DFT results

r2SCAN gives a vacant O site near the interface of orthorhombic-phase HfO2(100) on amorphous SiO2 (interface 2, depth 3.3 Å into a-SiO2, 2 silicon neighbors) (remark: one site in one model; the same calculation in HSE06 missed its lab check) an Et − EV (+2/0, o-HfO2) of 0.69 eV.
PBEsol gives layered hexagonal (held flat) AlN with Be on 16.7% of the cation sites and Si on 16.7% of the cation sites (stress-free, one quasi-random Al32Be8Si8N48 cell) (remark: not checked against measurements) an a of 3.216 Å and a c of 4.152 Å.
r²SCAN+rVV10 gives a C atom (bonded to H and 2 C) of intact adsorbed pyrrole on bare anatase TiO2(101) (coverage 0.86 per nm²) a r(C-H) of 1.08 Å, a shortest C-C bond distance of 1.37 Å, a longest C–C bond of 1.42 Å and a vertical position with respect to the top non-H surface atom prior to adsorption of 2.5 Å.
PBEsol gives the band of the rock of CH3 bonded to three Ru (6 modes per cell) at the reacting site after the step AlMe2* → AlMe* + Me* (earlier: AlMe3 monomer dissociates at its bond to Me) on clean Ru(0001) (1.0 nm² supercell) (remark: not checked against measurements; one Me had left the Al atom beforehand, which the equation doesn't show; the product may have lower forms) a per-cell infrared absorption intensity for light polarized normal to the surface of 0.1 km/mol.
r2SCAN predicts that V at the Σ11 (113)[1-10] symmetric tilt grain boundary in fcc Cu (substituting on the most compressed Cu site, one solute atom per 0.85 nm²) (remark: this method missed its lab check) has a segregation energy from substitutional solution in bulk copper (negative when the solute is bound) of 0.02 eV.
PBEsol ΔSCF on HSE06 geometries predicts that a Si atom (bonded to 3 Si at 2.35 to 2.41 Å; 2.1 Å from the defect's centre; 5.1 Å into the Si from the interface) at a Si vacancy (charge -1; spin moment 1 μB; 3.8 Å into the Si from the interface) in a stack of Si3N4/Si(001) stack (remark: atoms' shifts narrowly missed their lab check; one small model of the interface; the mean of any spin-split line; atoms move off their sites; the frozen core made Si's shifts 12% too large in test molecules) has a change in the same atom's Si 2p binding energy on introducing the defect of -0.85 eV.
r2SCAN gives an O atom (bonded to 3 In; 3.03 Å from the defect) at an O vacancy with one H 3.6 Å away (charge -1; as H on metal; the missing O was bonded to 3 In and 1 Zn; the metals nearest to the vacant site are In at 1.7 Å, In at 2.0 Å, In at 2.3 Å, In at 3.5 Å and In at 3.9 Å) in amorphous In-Ga-Zn oxide (In:Ga:Zn = 10:1:1) (remark: such values missed their lab check; a learned potential made the glass; it may ionize in a larger cell; metals trap two of the electrons, and in HSE06 such forms are almost never as stable as charge +1) a ¹⁷O QCC (C_Q) of 2.80 MHz and an asymmetry ηQ of the quadrupole coupling tensor of 0.35.
HSE06 on r²SCAN+rVV10 geometries gives polar orthorhombic (Pca21) HfO2 with Sn on 6.25% of the cation sites (0% biaxial strain relative to the polar phase's (111) plane, lowest-energy orientation for this phase, one Hf30Sn2O64 SQS cell) (remark: not checked against measurements) a top of the occupied states relative to that of the polar orthorhombic Pca2_1 film, anion-aligned of 0.00 eV and a CBM relative to the polar Pca21 film's CBM, anion-aligned of 0.00 eV.
DD-r²SCAN gives S on O's site next to W on Hf's site in monoclinic HfO2 (P21/c) (in its lowest form at each charge) (remark: not checked against measurements) a trace of the relaxation volume tensor for q = +2, EF at the VBM of -3.1 Å^3, a relaxation volume in charge state +2 with the Fermi level at the conduction band minimum of -0.6 Å^3, a gradient of formation energy against tensile biaxial strain, (001) plane, charge +2, p-type limit (EF at VBM) of -151 meV/% and a dE^f/dε under [100] uniaxial tension, charge state +2, EF = EV of 91 meV/%.
LDA + Landauer transport gives the Σ7 (321) symmetric tilt boundary about [-111] in CsCl-type RuAl with manganese in place of aluminum (boundary loaded with 3.0 solute atoms per nm²) (remark: the same calculation in r2SCAN missed its lab check on pure metals' clean boundaries; the solute hardly binds there; the solute's site lies off the boundary plane; what a magnetic solute adds depends strongly on the functional; may not be converged) a spin-up channel area-specific resistance of 2.91 fΩ m² and a RA_↓ of 2.97 fΩ m².
transition-state theory with Eckart tunneling on PW6B95-D3(BJ)//ωB97X-D3(BJ) gives the gas-phase abstraction by CH3 from Rh(N,N'-dimethylacetamidinate)(CO)2, giving Rh(CH3NC(CH3)NCH2)(CO)2 + CH4 (Me-amd: N,N'-dimethylacetamidinate) (remark: not checked against measurements) a log₁₀ of the second-order rate constant (cm³ molecule⁻¹ s⁻¹) in the infinite-pressure limit at 100 °C of -15.6, a log₁₀ of the second-order rate constant (cm³ molecule⁻¹ s⁻¹) in the infinite-pressure limit at 200 °C of -15.2, a log₁₀ of the second-order rate constant (cm³ molecule⁻¹ s⁻¹) in the infinite-pressure limit at 300 °C of -14.8 and a log₁₀ of the second-order rate constant (cm³ molecule⁻¹ s⁻¹) in the infinite-pressure limit at 400 °C of -14.6.
r²SCAN + T-matrix and Boltzmann transport predicts that Ti_i in cubic boron arsenide (F-43m) (q = +1, S = 3/2, without phonon–carrier scattering, n_def = 1×10²⁰ cm⁻³) (remark: this method missed its lab check on dopants that give free carriers; leaves out scattering by the defect's spin or reorientation) has a defect contribution to the mean phonon scattering rate at 1.5 THz of 0.34 ns⁻¹, a defect contribution to the mean phonon scattering rate at 2 THz of 1.2 ns⁻¹, a defect contribution to the mean phonon scattering rate at 3 THz of 7.5 ns⁻¹, a defect contribution to the mean phonon scattering rate at 4 THz of 50 ns⁻¹, a defect contribution to the mean phonon scattering rate at 6 THz of 130 ns⁻¹ and a defect contribution to the mean phonon scattering rate at 8 THz of 99 ns⁻¹.